Simulation summary

Compound; Space group; Theory; G_Hill [GPa]; E_Hill [GPa]
ordered Zr0.25Ti0.75Si; Pm, no. 6; PET-OMAD-S (machine-learned potential); 94.29; 231.8